Simulation summary

formula & space group & case & method & remark & result \\
\hline
wolframite-type TaScO4 & - & +1.5% (010) biaxial strain, out-of-plane dimension fixed & HSE06 & - & mean nearest-neighbor separation 1.966 Å; shortest Sc–X distance (X in the first shell) 2.111 Å; longest center-to-vertex distance in the Sc coordination polyhedron 2.186 Å \\
Ag2NaPd3O6 & P2/m, monoclinic & - & SevenNet-0 (machine-learned potential) & - & wavenumber of the lowest-lying optical phonon at the Brillouin zone centre (negative if imaginary) 65.70 cm^-1 \\
Mg2ScZn & P4mm & - & WC & doubtful & mean Fermi velocity ⟨v_F⟩ 3.873 10⁵ m/s \\
BaLa2O2 & I4/mmm & - & HSE06 & - & theoretical band-gap energy 0.00 eV \\